Computed values

According to r²SCAN+U, La2CoRhO6 [C2/m, monoclinic] has a D(EF) of 0.074 per eV per atom.
According to r2SCAN, YAgPd6O8 [Pm-3] has an E_f of -1.06 eV per atom.
According to r²SCAN shifted to the HSE06 gap, K2Na3InO4 [Pnnm, orthorhombic] has an a-axis refractive index at 589 nm of 1.75, a n (E ∥ b, λ = 589 nm) of 1.74 and a n (E ∥ c, λ = 589 nm) of 1.74.
According to r²SCAN+rVV10, In2SnI8 [C2/m, monoclinic] has an electron occupation of the 5p subshell per iodine atom of 5.2 and a band center ε_5p − E_VBM of occupied I states of -1.85 eV.
At the r²SCAN+rVV10 level, Cs2MnSnS4 [Fddd, orthorhombic] shows a magnitude of ms(Mn) with SOC of 4.19 μ_B.
According to r2SCAN, Mg2Pt2Al [Immm, orthorhombic] has a Fermi-level DOS projected onto Pt 5d orbitals (per eV per Pt atom) of 0.15 and a Fermi-level DOS projected onto Al 3p orbitals (per eV per Al atom) of 0.43.
According to r2SCAN, NbFeNiRu [Pmmm, orthorhombic] has a plasma frequency of 4.91 eV, a square root of the mean-square Fermi velocity of 4.99 ×10⁵ m/s, a ρ0λ product of 10.9 ×10⁻¹⁶ Ω m², a plasma frequency along the direction where it is lowest of 4.61 eV, a largest principal plasma frequency of 5.11 eV and a ρλ along the most favorable axis of 9.99 ×10⁻¹⁶ Ω m².
According to r2SCAN, ScZr2Ru3 [P-3m1, trigonal] has a plasma frequency of 5.07 eV, a square root of the mean-square Fermi velocity of 7.65 ×10⁵ m/s, a ρ0λ product of 15.2 ×10⁻¹⁶ Ω m², a plasma frequency along the direction where it is lowest of 4.86 eV, a largest principal plasma frequency of 5.17 eV and a ρλ along the most favorable axis of 14.7 ×10⁻¹⁶ Ω m².